With HSE06, we obtain for CaCu₂GaGe (space group I4mm) a formation energy of -0.35 eV/atom.

With PET-OMat-S (machine-learned potential), we obtain for Ag₂ScGe (space group P4/mmm) a formation energy of -0.29 eV/atom.